Computed values

[the study of doping limits (r2SCAN+rVV10, against HSE06's band edges)] KInGe4Se6S4 (space group #5): CBM energy minus n-type Fermi-level pinning energy = 1.18 eV
[r2SCAN] HfPd2 (space group I4/mmm): shear modulus of elasticity = 43 GPa, Young's modulus = 120 GPa
[r2SCAN+rVV10] GeNb2Mo2S8 (space group #14): calculated band-gap energy = 0.9 eV
[the study of doping limits (r2SCAN, against HSE06's band edges)] SrHgS2 (space group Pnma): p-type dopability limit above the valence band edge = 0.35 eV, CBM energy minus n-type Fermi-level pinning energy = 0.77 eV, lower of the two doping limits, each measured into the gap from its band edge = 0.35 eV
[r2SCAN+U] copper platinum tantalum oxide Cu3Pt2Ta2O12 (space group #201): incompressibility = 241 GPa
[HSE06] CuPt-type In0.5Ga0.5As: calculated band-gap energy = 0.5 eV; vs measured: In0.5Ga0.5As (alloy, F-43m): band gap 0.72 eV (polycrystal, 300 K, direct, n = 5e16 to 2.5e18 cm-3, photoconductivity)
[r2SCAN] Pt-Au compound Pt3Au (space group #164): theoretical density = 20.50 g/cm³, energy relative to competing phases = 15 meV per atom, atomisation energy per atom = 5.07 eV atom⁻¹, total DOS at the Fermi energy = 1.19 per eV per atom
[a hydrogen-like model (on r2SCAN+rVV10's band mass)] InAlN2 (space group Cm), Zr on Al's site (remark: a hydrogen-like estimate): E_C − E_D for the Zr donor = 0.03 eV, deepest defect level measured from the nearest band edge = 0.03 eV
[r2SCAN] lanthanum cobalt boride LaCo4B (space group #191): mean atomic volume = 13 Å^3/atom
[r2SCAN] W-Ni-Pt compound WNiPt (space group #40), (100)-oriented surface, ISPIN = 1: workfunction = 5.2 eV
[r2SCAN+rVV10] Ir-Be-Al compound IrBe2Al (space group #225): incompressibility = 191 GPa
[HSE06] BeGa2SnAs4 (space group Pmn21): calculated min. direct gap = 1.33 eV